Simulation summary

Formula & Symmetry & System & Functional & Remark & Result \\
\hline
ZrCrS$_{2}$ & Pmm2 & - & DFT (PBE) & not the ground state & ΔH$_{f}$ -0.99 eV per atom \\
Sr$_{2}$ScVO$_{6}$ & P2$_{1}$/c & - & PBE+U & - & magnetic moment per atom 0.00 μB per atom \\
HfSiC2 & P63mc & at 7.5 GPa & DFT (PBEsol) & - & softest optical mode frequency at q = 0 (negative if unstable) 36.72 1/cm \\
Na5InSe2S2 & P21 & -0.5% uniaxial strain along [001] & DFT (PBEsol) & - & volume 24.5 Å³ per atom \\